- InAl2P3 (Cc): DFT (r2SCAN) mean atomic volume 22.1 Å^3/atom
- In2Po5 (No. 12): rVV10 formation energy from the elements -0.10 eV atom⁻¹
- CsScGeBr6 (11-20) (No. 149), film 14.0 angstroms in thickness: DFT (r2SCAN) theoretical band gap 3.09 eV
- SrZnGa (100) (No. 44), film 9.2 angstroms in thickness: r2SCAN+SOC DOS near EF (about ±0.2 eV) 0.474 states/eV per atom
- GeSiC (No. 1), neutral antisite Si on the Ge sublattice (Si(Ge)) (site 1 of 4), 48-atom simulation cell, with respect to the elemental phases: r2SCAN+rVV10+SOC (remark: doubtful: it includes the strain energy of another functional's geometry) defect formation energy -0.23 eV
- Cu4MoSO10 (No. 8): SOGGA DOS near EF (about ±0.4 eV) 0.424 states/eV per atom
- Sn3GeSi2 (No. 119): SCAN+rVV10 theoretical maximum bandgap in the neighbourhood of the Fermi energy 0.272 eV, theoretical highest occupied to lowest unoccupied eigenvalue gap 0.272 eV
- Ti3Ge (No. 63): hybrid DFT (HSE06) mean atomic volume 15.9 Å^3/atom
- SrAu2Ge2 (No. 67), As-on-Ge substitution (As(Ge)) (4-fold site), substitution level 1/12: DFT (r2SCAN) unit-cell parameter a 6.334 angstrom, b-axis length 6.387 angstrom, c lattice constant 10.67 angstrom, average nearest-neighbor distance at the 4-coordinate dopant site 2.686 angstrom, change in average atomic volume 0.289 %
- Cd8SSe3Te4 (P3m1), Cl substituting for Se (site 2 of 3), 1 in 9: hybrid DFT (HSE06) (remark: doubtful) theoretical maximum bandgap in the neighbourhood of the Fermi energy 0.565 eV
- stannite CZSiS (No. 121), Au-on-Zn substitution (Au(Zn)), substitution level 1/4: rSCAN theoretical maximum bandgap in the neighbourhood of the Fermi energy 1.568 eV, theoretical highest occupied to lowest unoccupied eigenvalue gap 0.000 eV [expt.: undoped Cu2ZnSiS4 (orthorhombic, wurtzite-derived, Pmn21): band gap 2.94 eV]
- La2AgAuGa4 (Amm2): PET-OMat-S (machine-learned potential) GH 38.17 GPa, VRH Young's modulus 96.59 GPa, highest zone-center phonon frequency of the computed cell 198.0 cm⁻¹, ΔE_mix vs. Cmcm LaAuGa2 and Cmcm LaAgGa2 2.661 meV per atom, isotropic Poisson ratio (VRH) 0.265, polycrystalline longitudinal sound velocity 3.798 km/s